Computed values

1. Tl3H2F [I4/mmm]: r2SCAN meta-GGA (remark: doubtful; without LO-TO splitting) highest optical phonon frequency at Γ 830 cm⁻¹
2. HfRhPdSn [F-43m]: r2SCAN meta-GGA (remark: without LO-TO splitting) highest optical phonon frequency at Γ 154 cm⁻¹
3. YTaAs [I4/mmm], biaxially strained by +0.75% in the (001) plane: HSEsol (remark: without LO-TO splitting) highest optical phonon frequency at Γ 224 cm⁻¹
4. W3Si4 [I4/mmm]: r2SCAN meta-GGA (remark: without LO-TO splitting) highest optical phonon frequency at Γ 443 cm⁻¹
5. AlZn3 [R-3m], biaxially strained by +3% in the (0001) plane: r2SCAN meta-GGA (remark: without LO-TO splitting) highest optical phonon frequency at Γ 289 cm⁻¹
6. MgBiSbF12 [P1], -1.5% biaxial strain in the (001) plane: HSE06+D3(BJ) (remark: without LO-TO splitting) highest optical phonon frequency at Γ 712 cm⁻¹
7. Cu4TiTe4 [I-42m]: PET-OMat-S (machine-learned potential) (remark: without LO-TO splitting) highest optical phonon frequency at Γ 265 cm⁻¹
8. K2AgIrH6 [P-3m1]: PBEsol0+SOC (remark: without LO-TO splitting) highest optical phonon frequency at Γ 2022 cm⁻¹
9. YRh2NiB [P4/mmm], +2% strain along the [100] axis, no transverse cell relaxation: PET-MAD-S 1.6 (machine-learned potential) (remark: without LO-TO splitting) highest optical phonon frequency at Γ 528 cm⁻¹
10. MgZn2Ga3 [Cmmm]: DFT (PBEsol) (remark: without LO-TO splitting) highest optical phonon frequency at Γ 244 cm⁻¹
11. In4GaNAs4 [I-4]: r2SCAN meta-GGA (remark: without LO-TO splitting) highest optical phonon frequency at Γ 481 cm⁻¹
12. HfZrMoCo [P4mm], using the HfZrMoRh cell parameters: r2SCAN meta-GGA (remark: without LO-TO splitting) highest optical phonon frequency at Γ 205 cm⁻¹
13. Pb6S5Se [C2/m]: DFT (PBEsol) (remark: without LO-TO splitting) highest optical phonon frequency at Γ 220 cm⁻¹
14. Cs2NaCaF6 [Fm-3m], external pressure of 6 GPa: HSE06 hybrid DFT (remark: without LO-TO splitting) highest optical phonon frequency at Γ 445 cm⁻¹
15. Ti2AgAl3 [R-3m]: HSE06 hybrid DFT (remark: without LO-TO splitting) highest optical phonon frequency at Γ 509 cm⁻¹
16. PdIn2SnBi [P3m1]: DFT (PBEsol) (remark: without LO-TO splitting) highest optical phonon frequency at Γ 164 cm⁻¹
17. ZrS3 [P21/m], +1.5% uniaxial strain along [010]: GFN1-xTB (tight binding) (remark: doubtful: it relaxed to a cell whose proportions differ from the given one's by over 8%; without LO-TO splitting) highest optical phonon frequency at Γ 476 cm⁻¹; vs experimental value: unstrained ZrS3 (P21/m): highest zone-centre phonon 530 cm⁻¹ (298 K, Ag mode, Raman)
18. MgSc2HfN4 [P2/m], +2% [100] uniaxial strain: r2SCAN meta-GGA (remark: without LO-TO splitting) highest optical phonon frequency at Γ 678 cm⁻¹
19. AlSnTe3 [P-31m], using the AlGeTe3 cell parameters: rVV10 (remark: without LO-TO splitting) highest optical phonon frequency at Γ 271 cm⁻¹
20. Sc3InO [Pm-3m]: DFT (PBEsol) (remark: without LO-TO splitting) highest optical phonon frequency at Γ 468 cm⁻¹
21. Hf3S4Te2 [P3m1]: HSE06+D3(BJ) (remark: without LO-TO splitting) highest optical phonon frequency at Γ 330 cm⁻¹
22. NbC [P-6m2]: DFT-LDA (remark: without LO-TO splitting) highest optical phonon frequency at Γ 521 cm⁻¹; vs experimental value: NbC (Fm-3m): zone-centre TO phonon 17 THz (zone-centre optical mode, TO and LO not distinguished)
23. Ti2TaC2 [C2/c]: MACE-MPA-0 (machine-learned potential) (remark: without LO-TO splitting) highest optical phonon frequency at Γ 628 cm⁻¹
24. Ni2In-type MnCoGe: BEEF-vdW (remark: without LO-TO splitting) highest optical phonon frequency at Γ 293 cm⁻¹
25. Hf2RhCu3 [P4mm], external pressure of 8 GPa: DFT (PBEsol) (remark: without LO-TO splitting) highest optical phonon frequency at Γ 223 cm⁻¹
26. CaZn2GaSi [I-4m2]: HSE06 hybrid DFT (remark: without LO-TO splitting) highest optical phonon frequency at Γ 237 cm⁻¹
27. Zr2MoAu [P4/mmm], +1.5% shear strain between [100] and [001]: HSE06 hybrid DFT (remark: without LO-TO splitting) highest optical phonon frequency at Γ 237 cm⁻¹
28. Lu4N2O3 [C2/m], using the La4N2O3 cell parameters: r2SCAN meta-GGA (remark: without LO-TO splitting) highest optical phonon frequency at Γ 494 cm⁻¹
29. TaAgPtPd [I-4m2]: SevenNet-0 (machine-learned potential) (remark: without LO-TO splitting) highest optical phonon frequency at Γ 187 cm⁻¹
30. ordered MoSe0.5Te1.5 [Pm], -3% [100] uniaxial strain: r²SCAN+D3(BJ) (remark: without LO-TO splitting) highest optical phonon frequency at Γ 317 cm⁻¹
31. Gd2Si2O7 [C2/m], +1.5% biaxial strain in the (100) plane, other dimensions held: MACE-MPA-0 (machine-learned potential) (remark: without LO-TO splitting) highest optical phonon frequency at Γ 1007 cm⁻¹
32. Co3Ag2Sn [C2/m]: DFT (PBEsol) (remark: without LO-TO splitting) highest optical phonon frequency at Γ 246 cm⁻¹